{"formula": "tetragonal Ni3P(110)/cubic TaRuSb(110) interface", "xc": "r2SCAN+rVV10 with HSE06 band edges", "remark": "this method failed a lab check: a barrier's change between two metals on one substrate", "electron barrier [eV]": 0.53, "hole barrier [eV]": 0.72}
{"formula": "Mo3Ge/c-BN(001)", "xc": "r2SCAN with HSE06 band edges", "remark": "this method failed its lab check", "electron barrier [eV]": 3.52, "hole barrier [eV]": 2.26}
{"formula": "hexagonal Ti2AlN(0001)/cubic CsAu(110) interface", "xc": "r2SCAN+rVV10 with HSE06 band edges", "remark": "this method failed a lab check: a barrier's change between two metals on one substrate", "electron barrier [eV]": -0.18, "hole barrier [eV]": 1.25}
{"formula": "Fm-3m TaN(100) on R3c LiNbO3(11-20)", "xc": "r2SCAN+rVV10 with HSE06 band edges", "remark": "this method failed a lab check: a barrier's change between two metals on one substrate", "electron barrier [eV]": 0.60, "hole barrier [eV]": 4.44}
{"formula": "OsB2/SiGe(110)", "xc": "r2SCAN with HSE06 band edges", "remark": "this method failed its lab check", "electron barrier [eV]": 0.79, "hole barrier [eV]": 0.24}
{"formula": "cubic HoTl(111)/trigonal Mg4Ta2O9(0001) interface", "xc": "r2SCAN+rVV10 with HSE06 band edges", "remark": "this method failed a lab check: a barrier's change between two metals on one substrate; 4f levels left out", "electron barrier [eV]": 0.58, "hole barrier [eV]": 5.30}
{"formula": "Al3Sc(111) on AlN(10−10) (wurtzite structure)", "xc": "r2SCAN+rVV10 with HSE06 band edges", "electron barrier [eV]": 2.65}
{"formula": "Nb/AlGaAs2(110)", "xc": "r2SCAN with HSE06 band edges", "remark": "this method failed a lab check: a barrier's change between two contacts on one III–V crystal; this method failed a lab check: a barrier's change between two nitrides or other such compounds on Si or Ge", "electron barrier [eV]": 0.64, "hole barrier [eV]": 1.10}
{"formula": "a-Hf0.8Al0.2O1.38N0.35 gate dielectric on ML WSe2", "xc": "r2SCAN with hybrid band edges", "remark": "a learned potential made the glass; this method failed its lab check", "electron barrier [eV]": 1.366, "hole barrier [eV]": 1.744}
{"formula": "cubic Co(100)/orthorhombic BaTiO3(100) interface", "xc": "r2SCAN+rVV10 with HSE06 band edges", "remark": "this method failed a lab check: a barrier's change between two metals on one substrate", "electron barrier [eV]": 0.55, "hole barrier [eV]": 2.96}
{"formula": "TaAl3/In2AsP(001)", "xc": "r2SCAN with HSE06 band edges", "remark": "this method failed its lab check", "electron barrier [eV]": -0.12, "hole barrier [eV]": 0.87}
{"formula": "W(110) coating on Ta2O5(100) (B-type pentoxide type)", "xc": "r2SCAN+rVV10 with HSE06 band edges", "electron barrier [eV]": 1.24, "measured": "W on Ta2O5 (amorphous): Schottky barrier for electrons 0.67 eV (film, effective barrier, bottom interface, CVD Ta2O5 on W, I-V temperature dependence)"}
{"formula": "cubic HoAs(100)/cubic BAs(110) interface", "xc": "r2SCAN+rVV10 with HSE06 band edges", "remark": "this method failed a lab check: a barrier's change between two metals on one substrate; 4f levels left out", "electron barrier [eV]": 1.19, "hole barrier [eV]": 0.57}
{"formula": "amorphous La0.6Y0.4O1.5 on GaN", "xc": "r2SCAN with hybrid band edges", "remark": "a learned potential made the glass; this method failed a lab check: barrier for electrons", "electron barrier [eV]": 1.872}
{"formula": "Pa-3 CuS2(100) on Pm-3m BaZrO3(100)", "xc": "r2SCAN+rVV10 with HSE06 band edges", "remark": "this method failed a lab check: a barrier's change between two metals on one substrate", "electron barrier [eV]": 3.56, "hole barrier [eV]": 1.12}
{"formula": "cubic Pb(100)/orthorhombic Sb2S3(100) interface", "xc": "r2SCAN+rVV10 with HSE06 band edges", "remark": "this method failed a lab check: a barrier's change between two metals on one substrate", "electron barrier [eV]": 0.23, "hole barrier [eV]": 1.56}